Calculated properties

ScRh2Ir [Cmmm, #65] was studied in r2SCAN, where its formation energy equals -0.57 eV per atom. Within r2SCAN, FePd4Au3 [P4/mmm, #123] is found to have a formation energy of -0.14 eV per atom. Within r2SCAN, CoS2 [Pnma, #62] is found to have a formation energy of -0.43 eV per atom. As measured, CoS2 (Pa-3) has a formation enthalpy of -33.5 kcal/mol (298 K). Hf2AuZn6 [P-3m1, #164] was studied in r2SCAN, where its formation energy equals -0.20 eV per atom. Sc4CS [C2/m] was studied in r2SCAN, where its formation energy equals -0.97 eV per atom. Within r2SCAN, Sc11Ni4In9 [Cmmm] is found to have a formation energy of -0.59 eV per atom. Within r2SCAN, Ni2CoS4 [Imma, #74] is found to have a formation energy of -0.53 eV per atom. Within r2SCAN, La4CoSnBi [Cmcm, #63] is found to have a formation energy of -0.71 eV per atom. TlAg2MnBr6 [R3, #146] was studied in r2SCAN+U+rVV10, where its formation energy equals -0.71 eV per atom. NbNiSe2 [P21/c, #14] was studied in r2SCAN+rVV10, where its formation energy equals -0.72 eV per atom. NiIr6Ga5 [Immm, #71] was studied in r2SCAN, where its formation energy equals -0.38 eV per atom. Within r2SCAN, LaHfZn17 [R3m, #160] is found to have a formation energy of -0.20 eV per atom. LaY3Se4 [P63/mmc] was studied in r2SCAN+rVV10, where its formation energy equals -2.10 eV per atom. Within r2SCAN, Sc4GePSe2 [P2/m, #10] is found to have a formation energy of -1.64 eV per atom. ZrCr6P4 [P-6m2, #187] was studied in r2SCAN, where its formation energy equals -0.58 eV per atom. SrAcVO4 [I4mm, #107] was studied in r2SCAN+U, where its formation energy equals -3.20 eV per atom. AcSbBr6 [C2/m, #12] was studied in r2SCAN+rVV10, where its formation energy equals -1.40 eV per atom. Within r2SCAN, Ba2LaNpO6 [P21/c, #14] is found to have a formation energy of -3.39 eV per atom. Within r2SCAN+rVV10, C7H7N3O6 [P-1, #2] is found to have a formation energy of -0.47 eV per atom. Within r2SCAN, SrMg9Ag3 [C2/m, #12] is found to have a formation energy of -0.13 eV per atom. SrAl [Pmmn] was studied in r2SCAN, where its formation energy equals -0.24 eV per atom. Within r2SCAN, K3Zn2F9 [P-3m1, #164] is found to have a formation energy of -2.45 eV per atom. Zr6ZnGa [Pm-3, #200] was studied in r2SCAN, where its formation energy equals -0.23 eV per atom. Ba2ZnIn4Al3 [P-4m2, #115] was studied in r2SCAN, where its formation energy equals -0.39 eV per atom. Within r2SCAN+rVV10, Rb2ScGaI6 [R-3] is found to have a formation energy of -1.31 eV per atom. CoNi8Cu2 [C2/m, #12] was studied in r2SCAN, where its formation energy equals 0.03 eV per atom. La4CrGa12 [Im-3m] was studied in r2SCAN, where its formation energy equals -0.54 eV per atom. CsCr(PO4)2 [C2/m, #12] was studied in r2SCAN+U, where its formation energy equals -2.24 eV per atom. Ni2PdAsTe [P21/m, #11] was studied in r2SCAN, where its formation energy equals -0.28 eV per atom. Ti6CoIn2 [P-62m, #189] was studied in r2SCAN, where its formation energy equals -0.20 eV per atom. BaZn3Sn4O12 [Im-3, #204] was studied in r2SCAN, where its formation energy equals -1.87 eV per atom. Within r2SCAN+rVV10, Ag3Cl3F [Cmcm, #63] is found to have a formation energy of -0.79 eV per atom.